DFT results

Within RPBE, the Σ9 (221) symmetric tilt boundary about [1-10] in fcc Cu, with Pb on a Cu site (GB coverage: 1 Pb/(0.39 nm²), loading: tension along the GB normal, T: 0 K, lateral lattice: fixed, bicrystal: 80 sites, min. width: 5.1 Å, GB spacing: 12 Å) (remark: not checked against measurements; a rearranged structure's, as it gave way in part first, so it may depend much on the loading steps; usually a few % past an instability) is found to have a σ_ideal (peak normal tensile stress) of 8.4 GPa.